Simulation summary

gas-phase reaction AlMe2(CH2tBu) → AlMe2 + CH2tBu; a collision-limit estimate on ωB97M(2)//PBE0-D3(BJ) (remark: not checked against measurements); maximum possible log10 k∞ at 200 °C, k∞ in s⁻¹ -17.5; maximum possible log10 k∞ at 300 °C, k∞ in s⁻¹ -11.0; maximum possible log10 k∞ at 400 °C, k∞ in s⁻¹ -6.4
gas-phase reaction SeHI → SeH + I; a collision-limit estimate on ωB97M(2)//PBE0-D3(BJ) (remark: not checked against measurements; spin-orbit coupling is treated only roughly); maximum possible log10 k∞ at 200 °C, k∞ in s⁻¹ -3.5; maximum possible log10 k∞ at 300 °C, k∞ in s⁻¹ -0.2; maximum possible log10 k∞ at 400 °C, k∞ in s⁻¹ 2.0